## HfTiC in #69
PBEsol+DMFT results
highest long-lived on-site d-electron moment in the paramagnetic (PM) phase: 0.089 μ_B
largest equal-time local magnetic moment of any d shell: 1.576 μ_B
mass enhancement m*/m: 1.089

## ordered Sr0.5Ca0.5Fe2Ge2 in #65
PBEsol+DMFT results
highest long-lived on-site d-electron moment in the paramagnetic (PM) phase: 1.441 μ_B
largest equal-time local magnetic moment of any d shell: 2.178 μ_B
mass enhancement m*/m: 3.174

## CoPtSe4 in P2/m, -3% uniaxial strain along [010]
PBEsol+DMFT results
highest long-lived on-site d-electron moment in the paramagnetic (PM) phase: 0.082 μ_B
largest equal-time local magnetic moment of any d shell: 1.337 μ_B
mass enhancement m*/m: 1.103

## TaRhAl in #74
PBEsol+DMFT results
highest long-lived on-site d-electron moment in the paramagnetic (PM) phase: 0.069 μ_B
largest equal-time local magnetic moment of any d shell: 1.201 μ_B
mass enhancement m*/m: 1.028

## ZrIrCoAl in #216
PBEsol+DMFT results
highest long-lived on-site d-electron moment in the paramagnetic (PM) phase: 0.751 μ_B
largest equal-time local magnetic moment of any d shell: 1.537 μ_B
mass enhancement m*/m: 2.382

## Pt3Ni2In in #123, on the lattice of Pt3Ni2Au
PBEsol+DMFT results
highest long-lived on-site d-electron moment in the paramagnetic (PM) phase: 0.384 μ_B
largest equal-time local magnetic moment of any d shell: 1.061 μ_B
mass enhancement m*/m: 1.803

## RuTi in #166
PBEsol+DMFT results
highest long-lived on-site d-electron moment in the paramagnetic (PM) phase: 0.016 μ_B
largest equal-time local magnetic moment of any d shell: 1.555 μ_B
mass enhancement m*/m: 1.116

## ilmenite-type LiNbO3 in R-3, +1% biaxial strain in the (0001) plane
PBEsol+DMFT results
highest long-lived on-site d-electron moment in the paramagnetic (PM) phase: 0.000 μ_B
largest equal-time local magnetic moment of any d shell: 1.365 μ_B

## NiW3B4 in #8, +5.4% shear strain between [100] and [010]
PBEsol+DMFT results
highest long-lived on-site d-electron moment in the paramagnetic (PM) phase: 0.058 μ_B
largest equal-time local magnetic moment of any d shell: 1.048 μ_B
mass enhancement m*/m: 1.081

## MnFeInGa in Pmmm, -3% biaxial strain in the (010) plane
PBEsol+DMFT results
highest long-lived on-site d-electron moment in the paramagnetic (PM) phase: 3.167 μ_B
largest equal-time local magnetic moment of any d shell: 3.398 μ_B

## Co4PtAl5 in #123
PBEsol+DMFT results
highest long-lived on-site d-electron moment in the paramagnetic (PM) phase: 0.137 μ_B
largest equal-time local magnetic moment of any d shell: 1.318 μ_B
mass enhancement m*/m: 1.329

## CsMnSe2 in I-4m2
PBEsol+DMFT results
highest long-lived on-site d-electron moment in the paramagnetic (PM) phase: 3.924 μ_B
largest equal-time local magnetic moment of any d shell: 4.066 μ_B

## MnCuGa in #194, +0.8% biaxial strain in the (11-20) plane
PBEsol+DMFT results
highest long-lived on-site d-electron moment in the paramagnetic (PM) phase: 3.317 μ_B
largest equal-time local magnetic moment of any d shell: 3.512 μ_B

## Rb2VF4 in #139
PBEsol+DMFT results
highest long-lived on-site d-electron moment in the paramagnetic (PM) phase: 2.982 μ_B
largest equal-time local magnetic moment of any d shell: 3.012 μ_B

## titanium monocarbide (TiC) in #187
PBEsol+DMFT results
highest long-lived on-site d-electron moment in the paramagnetic (PM) phase: 0.000 μ_B
largest equal-time local magnetic moment of any d shell: 1.508 μ_B
mass enhancement m*/m: 1.057

## NbNi2In in #123
PBEsol+DMFT results
highest long-lived on-site d-electron moment in the paramagnetic (PM) phase: 0.170 μ_B
largest equal-time local magnetic moment of any d shell: 1.753 μ_B
mass enhancement m*/m: 1.284

## Li2CrO2 in P-3m1
PBEsol+DMFT results
remark: not the ground state
highest long-lived on-site d-electron moment in the paramagnetic (PM) phase: 2.926 μ_B
largest equal-time local magnetic moment of any d shell: 3.065 μ_B

## CuCo3Pt2 in P2/m
PBEsol+DMFT results
highest long-lived on-site d-electron moment in the paramagnetic (PM) phase: 1.240 μ_B
largest equal-time local magnetic moment of any d shell: 1.752 μ_B
mass enhancement m*/m: 2.768

## TaNbSe in #129
PBEsol+DMFT results
highest long-lived on-site d-electron moment in the paramagnetic (PM) phase: 0.090 μ_B
largest equal-time local magnetic moment of any d shell: 1.720 μ_B
mass enhancement m*/m: 1.075

## Zr2RuVN4 in #156, on the lattice of Zr2NbVN4
PBEsol+DMFT results
highest long-lived on-site d-electron moment in the paramagnetic (PM) phase: 0.214 μ_B
largest equal-time local magnetic moment of any d shell: 1.698 μ_B
mass enhancement m*/m: 1.160

## alpha-titanium, -2.4% biaxial strain in the (10-10) plane
PBEsol+DMFT results
highest long-lived on-site d-electron moment in the paramagnetic (PM) phase: 0.144 μ_B
largest equal-time local magnetic moment of any d shell: 1.678 μ_B
mass enhancement m*/m: 1.212

## Pd3Al in #194
PBEsol+DMFT results
highest long-lived on-site d-electron moment in the paramagnetic (PM) phase: 0.018 μ_B
largest equal-time local magnetic moment of any d shell: 0.681 μ_B
mass enhancement m*/m: 1.034

## Mn2InAl in P4/mmm
PBEsol+DMFT results
highest long-lived on-site d-electron moment in the paramagnetic (PM) phase: 2.657 μ_B
largest equal-time local magnetic moment of any d shell: 3.026 μ_B

## NiAuSn4 in #123
PBEsol+DMFT results
highest long-lived on-site d-electron moment in the paramagnetic (PM) phase: 0.045 μ_B
largest equal-time local magnetic moment of any d shell: 0.953 μ_B
mass enhancement m*/m: 1.074

## Pd in Fm-3m, -1.6% biaxial strain in the (110) plane
PBEsol+DMFT results
highest long-lived on-site d-electron moment in the paramagnetic (PM) phase: 0.128 μ_B
largest equal-time local magnetic moment of any d shell: 0.733 μ_B
mass enhancement m*/m: 1.275

## La4Fe2Zn2BC in #139
PBEsol+DMFT results
highest long-lived on-site d-electron moment in the paramagnetic (PM) phase: 0.804 μ_B
largest equal-time local magnetic moment of any d shell: 1.950 μ_B
mass enhancement m*/m: 1.538

## Nb2AlC in R-3m
PBEsol+DMFT results
highest long-lived on-site d-electron moment in the paramagnetic (PM) phase: 0.095 μ_B
largest equal-time local magnetic moment of any d shell: 1.697 μ_B
mass enhancement m*/m: 1.083

## NbCo2Zn in #225
PBEsol+DMFT results
highest long-lived on-site d-electron moment in the paramagnetic (PM) phase: 0.384 μ_B
largest equal-time local magnetic moment of any d shell: 1.733 μ_B
mass enhancement m*/m: 1.664

## Fe6ZnGe in #123, -0.8% biaxial strain in the (001) plane
PBEsol+DMFT results
highest long-lived on-site d-electron moment in the paramagnetic (PM) phase: 1.794 μ_B
largest equal-time local magnetic moment of any d shell: 2.324 μ_B

## CaZnVO4 in Imma
PBEsol+DMFT results
highest long-lived on-site d-electron moment in the paramagnetic (PM) phase: 0.972 μ_B
largest equal-time local magnetic moment of any d shell: 1.545 μ_B

## Ba2CuO2Se in #123
PBEsol+DMFT results
highest long-lived on-site d-electron moment in the paramagnetic (PM) phase: 0.008 μ_B
largest equal-time local magnetic moment of any d shell: 0.311 μ_B
mass enhancement m*/m: 1.001

## HfCo3B in #221
PBEsol+DMFT results
highest long-lived on-site d-electron moment in the paramagnetic (PM) phase: 0.081 μ_B
largest equal-time local magnetic moment of any d shell: 1.395 μ_B
mass enhancement m*/m: 1.398